Calculated properties

Formula & Symmetry & Case & Theory & Remark & Result & experiment \\
\hline
Cu2BrCl & P-4m2 & - & PET-OMAD-S+D3(BJ) (machine-learned potential) & - & Debye temperature (elastic) 170.4 K & - \\
Ni6CuAu5 & Pmm2 & - & r2SCAN meta-GGA & - & electronic DOS in a window of about ±0.4 eV centered on the Fermi energy 0.762 states/eV per atom; largest local magnetic moment (spin contribution) 0.674 μB & - \\
SnGe2 & P3m1 & Si substituting for Ge (next to 4 Sn), 1 in 16 & LDA+SOC & doubtful: it includes the strain energy of another functional's geometry & ΔE_sub 0.2 eV & - \\
tetragonal zirconia & - & - & HSE06@PBE & - & calculated band gap E_g 6.1 eV & band gap = 5.8 eV (tetragonal) \\
Ga2PN & P3m1 & - & DFT (PBEsol) & - & electronic DOS in a window of about ±0.4 eV centered on the Fermi energy 0.079 states/eV per atom & - \\
ordered Ga0.5Al1.5O3 & R3 & Zn-on-Ga substitution, sublattice concentration 1/4 & RPBE & doubtful: a missing or small moment may come from starting with too little spin, or none & net spin magnetic moment per cell 0.000 μB; largest local magnetic moment (spin contribution) 0.000 μB & - \\
wurtzite indium phosphide & - & (10-10) face, t_film = 14.3 Å & HSE06@PBE & - & ionisation energy 5.5 eV & InP (F-43m): ionisation energy = 5.75 eV \\
Cs2PbSnBrCl5 & I4mm & - & DFT (PBEsol) & - & calculated band gap E_g 1.2 eV & - \\
HfPtSe3Te & P3m1 & P-on-Se substitution (site 2 of 3), biaxial ε_∥ = -1% on (0001), 16.7% P & LAK & - & electronic DOS in a window of about ±0.4 eV centered on the Fermi energy 0.250 states/eV per atom & - \\
Fe2Co3Ni3 & P-4m2 & neutral O interstitial defect, relative to the pure elements, supercell of 32 atoms & DFT-LDA & - & ΔE_f -0.3 eV & - \\
GeSb2SeTe3 & - & neutral Te vacancy (next to 3 Ge and 3 Sb) in a sheet, 28-atom cell & r2SCAN meta-GGA & - & calculated largest gap near E_F 0.496 eV; calculated energy separation between the highest filled and lowest empty states 0.496 eV & - \\
TaPtS3Se & Pm & - & DFT-LDA & - & electronic DOS in a window of about ±0.2 eV centered on the Fermi energy 0.556 states/eV per atom & - \\
zinc germanium nitride & P2_1/c & (010) face, t_film = 9.6 Å & RPBE & - & ionisation energy 5.6 eV & - \\
berlinite aluminum phosphate & P3_121 & - & revPBE+D3(BJ) & doubtful & directional harmonic mean hole mass ⟨1/m_h*⟩⁻¹ 3.866 mₑ & - \\
Sr2CaF6 & P-3m1 & - & PW91 & - & effective mass of electrons 0.53 mₑ & - \\
Ge2N2O & Cmc2_1 & H-on-O substitution, 16.7% H substitution & DFT (PBE) & - & unit cell dimension a 9.588 Å; unit-cell edge length b 5.863 Å; unit cell dimension c 5.195 Å; doped-site bond distance d_avg, averaged over the 2 nearest neighbours 1.769 Å; change in cell volume per atom 1.641 % & - \\